gas-phase abstraction Ni(Me-amd)2 + OH → Ni(CH3NC(CH2)NCH3)(Me-amd) + H2O, Me-amd: N,N'-dimethylacetamidinate
functional: ωB97X-D3(BJ)
Hirshfeld stockholder charge on the first product's nickel atom: 0.21 e
O-H distance (new bond, second product): 0.96 Å
Mayer's bond order for the new oxygen-hydrogen bond in the second-listed product: 1.00
Hirshfeld charge at the O center of the second product: -0.33 e